Calculated properties

According to transition-state theory on rev-vdW-DF2//r2SCAN+rVV10, the reaction O-SiH2(NMe2)* + H2O → O-SiH2(OH)* + HNMe2 (co-reactant's ligand exchange; following O-H* + SiH2(NMe2)2 → O-SiH2(NMe2)* + HNMe2; the grafted Si is bonded to one O of the surface) on hydroxylated α-cristobalite SiO₂(101) (single silanols, 4.9 OH/nm²) (cell area 1.63 nm²) (remark: r2SCAN+rVV10 missed its lab check on barriers) has a log10 of the gas-surface reaction rate per available site (s⁻¹) at a reactant partial pressure of 1 Torr and 100 °C of 1.3, a log10 of the gas-surface reaction rate per available site (s⁻¹) at a reactant partial pressure of 1 Torr and 200 °C of 1.2, a log10 of the gas-surface reaction rate per available site (s⁻¹) at a reactant partial pressure of 1 Torr and 300 °C of 1.1, a log10 of the gas-surface reaction rate per available site (s⁻¹) at a reactant partial pressure of 1 Torr and 400 °C of 1.0, a log10 of the rate constant (s⁻¹) for reaction from the adsorbed state at 100 °C of 4.2 and a log10 of the rate constant (s⁻¹) for reaction from the adsorbed state at 200 °C of 5.7.

At the transition-state theory on HSE06-D3(BJ)//r2SCAN+rVV10 with a ωB97M-V cluster correction level, the etch step (*Ge)GeH2Cl + HF(g) → *GeH + GeH2ClF(g) (HF breaking the last Ge-Ge back bond) on H/Ge(111) at a coverage of one H on every top-layer Ge atom (cell area 1.25 nm²) (remark: r2SCAN+rVV10 missed its lab check on barriers) shows a log10 of the forward rate per vacant site (s⁻¹) from the gas at a reactant partial pressure of 1 Torr and 25 °C of -27.5, a log10 of the forward rate per vacant site (s⁻¹) from the gas at a reactant partial pressure of 1 Torr and 250 °C of -14.5, a log10 of the forward rate per vacant site (s⁻¹) from the gas at a reactant partial pressure of 1 Torr and 600 °C of -7.4, a log10 of the rate constant in s⁻¹ for reaction from the adsorbed state at 25 °C of -22.3 and a log10 of the rate constant in s⁻¹ for reaction from the adsorbed state at 250 °C of -7.6.

At the transition-state theory on RPBE//r2SCAN+rVV10 level, the reaction C2H2(g) → C2H2* (addition to dangling bonds; one C atom bonds to the bare site) at a bare C atom on otherwise H-covered diamond(110) surface (H on an adjacent C atom, 1.07 nm² surface cell) (remark: r2SCAN+rVV10 missed its lab check on barriers) shows a log10 of the gas-surface reaction rate per available site (s⁻¹) at a reactant partial pressure of 1 Torr and 700 °C of -1.6, a log10 of the gas-surface reaction rate per available site (s⁻¹) at a reactant partial pressure of 1 Torr and 900 °C of -0.8 and a log10 of the gas-surface reaction rate per available site (s⁻¹) at a reactant partial pressure of 1 Torr and 1100 °C of -0.2.

According to transition-state theory on rev-vdW-DF2//r2SCAN+rVV10, the reaction GeH4(g) → GeH3* + H* (dissociative adsorption; GeH3 goes to the N atom and H to the Al atom) at two bonded surface atoms (bare Al and bare N) on clean AlN (101̄0) (1.23 nm² supercell) (remark: r2SCAN+rVV10 missed its lab check on barriers) has a log10 of the rate in s⁻¹ per unoccupied site for gas-phase reactant at 1 Torr crossing the barrier at 1100 °C of 3.1, a log10 of the rate in s⁻¹ per unoccupied site for gas-phase reactant at 1 Torr crossing the barrier at 1350 °C of 3.1, a log10 of the rate in s⁻¹ per unoccupied site for gas-phase reactant at 1 Torr crossing the barrier at 1600 °C of 3.1, a log10 of the rate constant in s⁻¹ from the adsorbed state at 1100 °C of 10.7 and a log10 of the rate constant in s⁻¹ from the adsorbed state at 1350 °C of 10.9.

At the transition-state theory on RPBE//r2SCAN+rVV10 level, the reaction PH3(g) → PH2* + H* (dissociative adsorption; PH2 goes to the Si atom and H to the Ge atom) at the two atoms of one dimer (bare Si and bare Ge) on clean Si₀.₅Ge₀.₅(001)-(2×1) strained to Si (−2.0%) (2.36 nm² supercell) (remark: r2SCAN+rVV10 missed its lab check on barriers; one random arrangement of the alloy) shows a log10 of the rate in s⁻¹ per unoccupied site for gas-phase reactant at 1 Torr crossing the barrier at 400 °C of 0.1, a log10 of the rate in s⁻¹ per unoccupied site for gas-phase reactant at 1 Torr crossing the barrier at 600 °C of 0.6, a log10 of the rate in s⁻¹ per unoccupied site for gas-phase reactant at 1 Torr crossing the barrier at 800 °C of 1.0, a log10 of the rate in s⁻¹ per unoccupied site for gas-phase reactant at 1 Torr crossing the barrier at 1000 °C of 1.3, a log10 of the rate constant in s⁻¹ from the adsorbed state at 400 °C of 6.4 and a log10 of the rate constant in s⁻¹ from the adsorbed state at 600 °C of 7.8.

According to transition-state theory on r2SCAN+rVV10, the reaction Sb(CH3)3(g) → Sb(CH3)2* + CH3* (dissociative adsorption; Sb(CH3)2 goes to the Sb atom and CH3 to the In atom) at two bonded surface atoms (bare In and bare Sb) on clean InSb (110) (1.80 nm² supercell) (remark: this method missed its lab check on barriers) has a log10 of the rate in s⁻¹ per unoccupied site for gas-phase reactant at 1 Torr crossing the barrier at 300 °C of -7.4, a log10 of the rate in s⁻¹ per unoccupied site for gas-phase reactant at 1 Torr crossing the barrier at 400 °C of -6.2, a log10 of the rate in s⁻¹ per unoccupied site for gas-phase reactant at 1 Torr crossing the barrier at 500 °C of -5.3, a log10 of the rate constant in s⁻¹ from the adsorbed state at 300 °C of -3.3, a log10 of the rate constant in s⁻¹ from the adsorbed state at 400 °C of -1.0 and a log10 of the rate constant in s⁻¹ from the adsorbed state at 500 °C of 0.7.

At the transition-state theory on r2SCAN+rVV10 level, the etch step (*N)SiF3 + HF(g) → *NH + SiF4(g) (HF breaking the last Si-N back bond, with a neighbouring group of the surface as the proton's relay; once the site has reacted with 2 HF) on amorphous Si3N4 with 4.3 NH2 and 4.3 NH per nm² (at the Si that starts bonded to F at 1.58, F at 1.58, F at 1.58 and N at 1.67 Å, whose 1.67 Å bond breaks, 1.16 nm² cell) (remark: this method missed its lab check on barriers; a higher saddle may lie on the way; its edge-sharing tetrahedra may be unusually reactive; one patch of a glass that a learned potential made; one site of one small amorphous model; the surface is metastable, as it has a lower form) shows a log10 of the forward rate per vacant site (s⁻¹) from the gas at a reactant partial pressure of 1 Torr and 250 °C of -11.9, a log10 of the forward rate per vacant site (s⁻¹) from the gas at a reactant partial pressure of 1 Torr and 600 °C of -6.1, a log10 of the barrier-crossing rate constant in s⁻¹, from an intermediate, at 25 °C of -28.0, a log10 of the barrier-crossing rate constant in s⁻¹, from an intermediate, at 250 °C of -10.3 and a log10 of the barrier-crossing rate constant in s⁻¹, from an intermediate, at 600 °C of -0.9.

At the transition-state theory on r2SCAN+rVV10 level, the reaction C2H2(g) → C2H2* (addition to dangling bonds; one C atom bonds to each site) at two top atoms that face each other across a trough (bare Si and bare Si) on Si(110) with H termination away from the reaction site (1.25 nm² supercell) (remark: this method missed its lab check on barriers) shows a log10 of the rate in s⁻¹ per unoccupied site for gas-phase reactant at 1 Torr crossing the barrier at 400 °C of 4.6, a log10 of the rate in s⁻¹ per unoccupied site for gas-phase reactant at 1 Torr crossing the barrier at 600 °C of 4.6, a log10 of the rate in s⁻¹ per unoccupied site for gas-phase reactant at 1 Torr crossing the barrier at 800 °C of 4.6 and a log10 of the rate in s⁻¹ per unoccupied site for gas-phase reactant at 1 Torr crossing the barrier at 1000 °C of 4.6.

At the transition-state theory on HSE06-D3(BJ)//r2SCAN+rVV10 level, the ligand transfer F* + SiCl4 → Cl* + SiFCl3, which hands Cl to a top Al atom (originally bonded to 2 O and 2 F; already with 1 Cl in place of as many F) on fluorinated α-Al₂O₃(0001) with 10.2×10¹⁴ F/cm² (1.37 nm² supercell) (remark: r2SCAN+rVV10 missed its lab check on barriers; a lower path may exist; the products lie above the transition state; the starting surface has a lower form) shows a base-10 logarithm of the forward rate per unoccupied site in s⁻¹, from the gas at 1 Torr, 150 °C of -15.9, a base-10 logarithm of the forward rate per unoccupied site in s⁻¹, from the gas at 1 Torr, 250 °C of -12.7, a base-10 logarithm of the forward rate per unoccupied site in s⁻¹, from the gas at 1 Torr, 350 °C of -10.5, a log10 of the rate constant (s⁻¹) from the adsorbed state at 150 °C of -9.3, a log10 of the rate constant (s⁻¹) from the adsorbed state at 250 °C of -5.3 and a log10 of the rate constant (s⁻¹) from the adsorbed state at 350 °C of -2.6.

According to transition-state theory on r2SCAN+rVV10, the reaction O-Zr(C5H5)(NMe2)2* + H2O → O-Zr(C5H5)(NMe2)(OH)* + HNMe2 (co-reactant's ligand exchange; following O-H* + ZrCp(NMe2)3 → O-Zr(C5H5)(NMe2)2* + HNMe2; the grafted Zr is bonded to two O of the surface) on hydroxylated monoclinic HfO₂(1̄11) surface with terminal and bridging OH densities of 2.3 and 2.3 nm⁻², respectively (1.31 nm² supercell) (remark: this method missed its lab check on barriers; a higher saddle may lie on the way; the barrier may be largely the molecule's release from another site) has a log10 of the rate in s⁻¹ per unoccupied site for gas-phase reactant at 1 Torr crossing the barrier at 300 °C of -5.1, a log10 of the rate in s⁻¹ per unoccupied site for gas-phase reactant at 1 Torr crossing the barrier at 400 °C of -4.1, a log10 of the rate constant in s⁻¹ from the adsorbed state at 100 °C of -14.5, a log10 of the rate constant in s⁻¹ from the adsorbed state at 200 °C of -8.7, a log10 of the rate constant in s⁻¹ from the adsorbed state at 300 °C of -5.0 and a log10 of the rate constant in s⁻¹ from the adsorbed state at 400 °C of -2.4.